First-principles data

[r2SCAN+rVV10] Ac5SbSe4 (space group R-3m): net moment = 0.00 μB/atom
[PBE] Ir3Sn3Si4 (space group Im-3m): net moment = 0.00 μB/atom
[r2SCAN+rVV10] TiCuGe (space group I4/mmm): net moment = 0.00 μB/atom
[r2SCAN] Rb4CuO4 (space group Cm): net moment = 0.11 μB/atom
[r2SCAN+rVV10] SnP2Se6 (space group R3): net moment = 0.00 μB/atom
[r2SCAN+D4] O (oxygen) (space group P3_121): net moment = 0.00 μB/atom
[PBE] SmRh5 (space group F-43m) (remark: 4f moments left out): net moment = 0.00 μB/atom
[r2SCAN] Y2Co15Al2 (space group R-3m): net moment = 1.23 μB/atom
[PBE+U] Fe3CrO6 (space group R3): net moment = 0.00 μB/atom
[r2SCAN] Li2ZnSn (space group Fm-3m): net moment = 0.00 μB/atom
[r2SCAN] rhombohedral indium monoselenide: net moment = 0.00 μB/atom
[r2SCAN] Ga5Al(BO3)6 (space group P-3): net moment = 0.00 μB/atom
[r2SCAN] Ba3MoO6 (space group P2_1/c): net moment = 0.00 μB/atom
[r2SCAN] CeMgF6 (space group P4_2/m): net moment = 0.00 μB/atom
[r2SCAN] BaThF6 (space group C2): net moment = 0.00 μB/atom
[r2SCANh] BaTiO3 (space group Cmcm): net moment = 0.00 μB/atom
[r2SCAN+U] MnAs2O6 (space group P42/mnm): net moment = 0.00 μB/atom
[r2SCAN] Li2ZnWO5 (space group P4/nmm): net moment = 0.00 μB/atom
[PBE] LiScI4 (space group C2): net moment = 0.00 μB/atom
[HSE06+D3] TlBiS2 (thallium bismuth sulfide) (space group R-3m): net moment = 0.00 μB/atom
[r2SCAN] KLiOs2O6 (space group C2/m): net moment = 0.00 μB/atom
[HSEsol] PbSnS2 (space group R-3m): net moment = 0.00 μB/atom
[r2SCAN+U] Ca2VReO6 (space group P2_1/c): net moment = 0.00 μB/atom
[PBEsol] MgHgO2 (space group P6_3/mmc): net moment = 0.00 μB/atom
[r2SCAN] LiBC2N4 (space group Pc): net moment = 0.00 μB/atom
[PBE] EuAu2 (space group Imma): net moment = 2.33 μB/atom
[r2SCAN] MgSiO3 (magnesium metasilicate) (space group Cmme): net moment = 0.00 μB/atom
[PBE] Ti2NiAs (space group Pmn2_1): net moment = 0.00 μB/atom
[r2SCAN] Sc3Hf2Pt3 (space group P6_3/mcm): net moment = 0.00 μB/atom
[PBE] RbMnF4 (space group P2_1/c): net moment = 0.67 μB/atom
[r2SCAN+rVV10] RbAuBr3Cl (space group C2): net moment = 0.00 μB/atom
[PBE] YFe3Pt2 (space group P6/mmm): net moment = 0.00 μB/atom